Q: What does rev-vdW-DF2 give for I transfer from adsorbed MoOI₂ to the Mo/Si-terminated tetragonal MoSi₂(110) surface to give MoOI* and I* (remark: the saddle has no imaginary mode on a rigid slab)?
A: The stretched Mo-I bond length in the TS geometry (bond breaking) is 3.60 Å, the Bader charge on the adsorbate in the transition state (net) is -1.66 e and the ZPE difference between transition state and initial state is -0.01 eV.

Q: What does r2SCAN give for diffusion of the pair of substitutional Cl and a vacancy on Al sites along the coincidence interface of Al3Sc(111) with N-terminated WC-type TaN(0001) (matched at 1:4 surface cells, rotated by 0°, TaN strained by -1.6% and -1.6%) (remark: this method missed its lab check; an idealized interface)?
A: The defect formation energy at the boundary minus that of the same defect in bulk Al₃Sc is -1.22 eV.

Q: What does r2SCAN give for GaAlAs2 (P-4m2) with S on 1.56% of the As sites (3.4×10²⁰ cm⁻³) (ordered alloy, periodic array of neutral dopants, at the undoped r2SCAN lattice, no spin-orbit coupling) (remark: the same calculation in HSE06 missed its lab check)?
A: The c-axis electron conductivity mass of the pristine host under equivalent rigid-band n-type doping is 0.337 m₀ and the free-carrier optical mass for light polarized perpendicular to c (rigid-band host, equal electron concentration) is 0.254 m₀.

Task: estimate the transition-state theory on r2SCAN+rVV10 result for the etch step (*N)2SiF2 + PF3(g) → (*N)SiF3 + *N(PF2) (PF3 breaking the Si-N back bond; once the site has reacted with 1 HF; the site also has a dative bond to *NH2) on β-Si₃N₄(0001) slab capped with 6.0 NH₂/nm² and 6.0 NH/nm² (1.50 nm² surface cell) (remark: this method missed its lab check on barriers; other bonds change too).
Answer: base-10 logarithm of the reaction rate in s⁻¹ per unoccupied site, starting from the gaseous reactant at 1 Torr and 25 °C -29.9, base-10 logarithm of the reaction rate in s⁻¹ per unoccupied site, starting from the gaseous reactant at 1 Torr and 250 °C -16.8, base-10 logarithm of the reaction rate in s⁻¹ per unoccupied site, starting from the gaseous reactant at 1 Torr and 600 °C -9.6, log₁₀[k(25 °C)/s⁻¹] for reaction from the adsorbed complex -26.1, log₁₀[k(250 °C)/s⁻¹] for reaction from the adsorbed complex -10.2 and log₁₀[k(600 °C)/s⁻¹] for reaction from the adsorbed complex -1.7

Task: estimate the r2SCAN ΔSCF on r2SCAN+rVV10 geometries result for an F atom (bonded to La of the surface; accepting 2 H bonds from O) of reacted ClF3 (split into ClF2 (on La) and F (on La)) on La₂O₃(0001) (hexagonal, hydroxylated, 10.0 OH/nm²) (coverage 0.83 × 10¹⁴ cm⁻²) (remark: not checked against measurements; one of several forms of this termination; the surface is metastable, as it has a lower form; other products may be lower; a little less sure, as it converged slowly).
Answer: F 1s BE shift from the 3-atom average of F bonded to Cl in gas-phase ClF₃ -5.84 eV and final-state component of the F 1s core-level shift (CLS) vs. F bonded to Cl in gas-phase ClF₃, mean of 3 such atoms -1.69 eV

Task: estimate the r2SCAN+rVV10//rev-vdW-DF2 result for the reaction Ru(CH3)Cp(CO)2* → Ru(CH2)Cp(CO)2* + H* on Ru(0001) precovered with 6.3 CH3 per nm² (surface cell area 1.59 nm²) (remark: the same calculation in rev-vdW-DF2 missed its lab check on clean surfaces' barriers; the layer rearranges into a higher form than its reference, and a lower one may exist; the barrier may be too high, as the path starts above the reactants' lowest state; the search may have missed a lower arrangement of the layer).
Answer: E_TS − E_IS, with the adsorbed reactant as initial state 0.70 eV

Q: What does PBEsol on r2SCAN+rVV10 geometries give for a vacuum-separated ZrO₂ (001) slab containing 6 cation layers and constructed from the monoclinic structure (space group P21/c) ((2×1) surface supercell, unpassivated, 1 Ta_Zr + 1 N_O per 54 Å², dopants in the subsurface (second) cation layer) (remark: the same calculation in r2SCAN+rVV10 missed its lab check)?
A: The segregation energy from the film center, negative if favorable is -0.088 eV per Ta.

Q: What does r2SCAN+rVV10 give for polar orthorhombic ZrO₂ (Pca2₁) with N on 3.12% of anion sites, charge-compensated by vacancies on 1.56% of O sites (lattice-matched to the (111) plane of the polar phase at -2% biaxial strain, in its own lowest-energy orientation, Zr₃₂O₆₁N₂ supercell)?
A: The average volume per cation is 33.33 Å³ and the half the trace of the in-plane stress tensor (tensile positive) is -7.6 GPa.

Q: What does r2SCAN+rVV10 give for the reaction La-O + H2 → La-H + H-O of one molecule with one La-O bond in amorphous La₂Si₂O₇ network (at a typical 2.43 Å La–O bond (attacked La with CN = 8 to O, leaving O bound to 1 Si + 2 La, angles 108° and 157° to the bond), at the saddle point) (remark: a learned potential made the glass; other bonds change too; the attacked bond doesn't fully break)?
A: The QTAIM charge of the attacked La center is 2.17 e, the Bader charge of the leaving oxygen is -1.51 e, the Bader charge of the molecule-derived attacking H is -0.53 e and the net atomic charge of the transferred H from Bader analysis is 0.61 e.

Task: estimate the r2SCAN result for As_Si near the Si₄O₅N₂/Si(001) interface (d = 1.6 Å from interface 2 into a-Si₄O₅N₂, first shell 1 N / 3 O) (remark: one site in one model; includes a wider rearrangement of the stack; not converged with the cell's size; the same calculation in HSE06 missed its lab check).
Answer: effective correlation energy U for defect charge q = 0 0.46 eV

Q: What does PBEsol on r2SCAN geometries give for a Zr substitutional on vanadium (Zr_V) in divanadium nitride (V₂N) in P3̄1m, #162 (chemical potentials bounded by the elemental phases or spontaneous vacancy formation, competing compounds not considered) (remark: not checked against measurements)?
A: The defect formation energy of dissolved Zr, V-rich chemical potentials, bulk Zr reference is 0.60 eV and the defect formation energy of dissolved Zr, N-rich chemical potentials, bulk Zr reference is -1.08 eV.

Q: What does PBEsol ΔSCF on r2SCAN+rVV10 geometries give for a C atom (in C7H9Ru; bonded to 3 H and C) of the adsorbed product of the step Ru(EtCp)2 → Ru(EtCp)* + EtCp* on Ir(111) surface with a 1/4 ML (2×2) oxygen overlayer in fcc hollow sites (coverage 0.98 × 10¹⁴ cm⁻²) (remark: not checked against measurements; the product may have lower forms)?
A: The core-level C 1s binding-energy shift (relative to C bonded to 3 H and C in gaseous Ru(EtCp)2, after adding the adsorbate-free surface's work function) is 0.10 eV.

Task: estimate the HISS result for Si on Ge's site next to interstitial H in diamond-cubic Ge in Fd-3m (net spin 0 μB at charge +1 and 1 μB at charge 0) (remark: one charge is never the lowest (negative U); such values missed their lab check).
Answer: vertical emission energy for radiative electron capture at charge state +1 0.13 eV, E_opt (vertical), electron photoionization to the conduction band from charge 0 0.28 eV, photon energy of vertical emission on hole capture at charge 0, if radiative 0.78 eV and E_opt (vertical), hole photoionization to the valence band from charge +1 0.93 eV

Q: What does PBEsol give for the band of the O-H stretch of OH bonded to Si (one mode per cell) on a-Si₂N₂O with NH₂, OH and NH surface densities of 1.7, 3.4 and 3.4 nm⁻² (cell area 1.2 nm²) (remark: not checked against measurements; one small patch, and a learned potential made the glass; rough, from few k-points)?
A: The IR intensity per cell summed over both in-plane directions is 210 km/mol.

Q: What does rev-vdW-DF2//r2SCAN+rVV10 give for the etch step HBr(g) → Br (on 3 Ni) + H (on 3 Ni) (HBr breaking its H-Br bond) on clean Ni(111) (0.83 nm² surface cell) (remark: not checked against measurements)?
A: The reaction energy ΔE_r from the isolated reactants to the product is -2.10 eV.

Q: What does r2SCAN+rVV10//rev-vdW-DF2 give for the reaction NH3* → NH2* + H* on Rh(111) precovered with 1.9 (MeCp) per nm² (1.57 nm² cell) (remark: the same calculation in rev-vdW-DF2 missed its lab check on clean surfaces' barriers; the slab's lower magnetic state isn't used; the clean surface's cell may differ in width)?
A: The change in transition-state energy from the clean surface, with both energies relative to the gas is 0.25 eV.